Simulation summary

CaSc2Zr3N6 in P-1, Bi substituting for Zr (site 2 of 2), 1 in 9
functional: vdW-DF2
density of states within about 0.4 eV of the Fermi level: 0.201 states/eV per atom

Zr$_4$NiCu in I422, point defect Nb$_{Zr}$, sublattice concentration 1/16
functional: r2SCAN+SOC
density of states within about 0.4 eV of the Fermi level: 1.091 states/eV per atom

SrAg2GaGe in I4mm
functional: HSE06
density of states within about 0.4 eV of the Fermi level: 0.330 states/eV per atom

Y$_3$Al$_4$Ge$_2$ in P31m, point defect Al$_{Ge}^{0}$, 27 atoms per supercell
functional: r2SCAN+D3(BJ)-ATM
remark: doubtful: the average over energy may be far from the value at the Fermi level itself, and can even change the other way
density of states within about 0.4 eV of the Fermi level: 0.396 states/eV per atom

Mg3Zn8Sn in P3m1, neutral Zn-on-Mg antisite (next to 3 Mg, 1 Sn and 12 Zn), 36-atom cell
functional: LDA
density of states within about 0.4 eV of the Fermi level: 0.288 states/eV per atom

Zr$_4$PdAu in P4/mmm
functional: HSE06
density of states within about 0.4 eV of the Fermi level: 0.463 states/eV per atom

TaSi$_6$C$_7$ in R3m, point defect N$_{C}$ (site 2 of 7), dopant: N, 4.76%
functional: HSE06
remark: doubtful: the average over energy may be far from the value at the Fermi level itself, and can even change the other way
density of states within about 0.4 eV of the Fermi level: 0.079 states/eV per atom

BaRhCu$_2$ in R3m, point defect Cs$_{Ba}$, sublattice concentration 1/8
functional: vdW-DF-cx
density of states within about 0.4 eV of the Fermi level: 0.555 states/eV per atom

V$_2$CrPd in Ama2
functional: LDA
density of states within about 0.4 eV of the Fermi level: 1.420 states/eV per atom
largest spin moment on one atom: 0.000 μB

HfWRuC in P$\bar{6}$m2
functional: r2SCAN+SOC
density of states within about 0.4 eV of the Fermi level: 0.495 states/eV per atom

ScNi$_5$Al$_4$ in P4/mmm
functional: PBEsol
density of states within about 0.4 eV of the Fermi level: 0.496 states/eV per atom

W$_2$Cr$_2$CN$_3$ in P$\bar{6}$m2, point defect Mo$_{W}$, dopant: Mo, 5.56%
functional: r2SCAN+rVV10
density of states within about 0.4 eV of the Fermi level: 0.542 states/eV per atom

Ba$_2$AgCu in P$\bar{1}$, point defect C$_{i}^{0}$, 32 atoms per supercell
functional: WC
density of states within about 0.4 eV of the Fermi level: 0.654 states/eV per atom

CaCu$_4$In in F$\bar{4}$3m, point defect Ti$_{Ca}$, sublattice concentration 1/4
functional: TM
density of states within about 0.4 eV of the Fermi level: 0.401 states/eV per atom

MgRh$_2$Si in P4/mmm, point defect Va$_{Mg}^{0}$, 32 atoms per supercell
functional: HSE06
density of states within about 0.4 eV of the Fermi level: 0.215 states/eV per atom

ZrNb$_3$N$_4$ in P$\bar{6}$m2, point defect Va$_{N}^{0}$ (next to 6 Nb), 32 atoms per supercell
functional: r2SCAN+SOC
density of states within about 0.4 eV of the Fermi level: 0.357 states/eV per atom

PdPtGe in P31m, Ga substituting for Ge (next to 6 Pd and 3 Pt), 1 in 9
functional: rMS-RPBEl
density of states within about 0.4 eV of the Fermi level: 0.271 states/eV per atom

BaAuO$_2$ in P6$_3$/mmc
functional: LDA
density of states within about 0.4 eV of the Fermi level: 1.099 states/eV per atom

Hf$_3$P in Cmcm, point defect H$_{i}^{0}$, 24 atoms per supercell
functional: r2SCAN
density of states within about 0.4 eV of the Fermi level: 0.541 states/eV per atom

SrCa8Mg4 in I4/mmm
functional: r2SCAN
density of states within about 0.4 eV of the Fermi level: 0.934 states/eV per atom

Au8Ge in I4/mmm, neutral Ge-on-Au antisite (next to 11 Au and 1 Ge), 27-atom cell
functional: PBEsol
density of states within about 0.4 eV of the Fermi level: 0.344 states/eV per atom

delta-TiN, point defect Pd$_{Ti}$, dopant: Pd, 3.7%
functional: HSE06
remark: doubtful: the cells may differ in a second way, such as a distortion that only some of them made, so their differences needn't come from the stated change
density of states within about 0.4 eV of the Fermi level: 0.257 states/eV per atom

Y$_2$Ni$_4$AlSi$_3$ in C222, point defect Ge$_{Si}$ (4-fold site), sublattice concentration 1/9
functional: HSE06
density of states within about 0.4 eV of the Fermi level: 0.419 states/eV per atom

SrRh$_2$SiAs in I4mm, point defect Va$_{Si}^{0}$, 25 atoms per supercell
functional: PBEsol
density of states within about 0.4 eV of the Fermi level: 0.456 states/eV per atom

MgYPd$_2$ in P4/mmm, point defect Sn$_{Mg}$, sublattice concentration 1/8
functional: r2SCAN
density of states within about 0.4 eV of the Fermi level: 0.404 states/eV per atom

V$_2$AlC MAX phase in P6$_3$/mmc, point defect Cu$_{Al}$, dopant: Cu, 12.5%
functional: r2SCAN
density of states within about 0.4 eV of the Fermi level: 0.561 states/eV per atom

Ba$_3$Fe$_2$SnO$_9$ in P4/mmm, point defect Al$_{Fe}$, sublattice concentration 1/4
functional: r2SCAN+rVV10
density of states within about 0.4 eV of the Fermi level: 0.115 states/eV per atom
spin polarisation near the Fermi level: 8.60 %
net spin moment of the cell: 11 μB
largest spin moment on one atom: 3.590 μB

AgCu$_3$Zn$_4$ in P4/mmm, point defect Ag$_{Cu}^{0}$ (site 2 of 3), 32 atoms per supercell
functional: LDA
density of states within about 0.4 eV of the Fermi level: 0.242 states/eV per atom

HfCoAs in Pnma, point defect H$_{i}^{0}$, 24 atoms per supercell
functional: optB86b-vdW
density of states within about 0.4 eV of the Fermi level: 0.484 states/eV per atom

Sb$_3$AsTe$_3$ in Pm
functional: MS0
density of states within about 0.4 eV of the Fermi level: 0.185 states/eV per atom

ScTiNi2 in P4/mmm
functional: SCAN
density of states within about 0.4 eV of the Fermi level: 0.820 states/eV per atom

V$_4$GaGe in P4/mmm, point defect Si$_{Ge}$, sublattice concentration 1/4
functional: N12
density of states within about 0.4 eV of the Fermi level: 0.808 states/eV per atom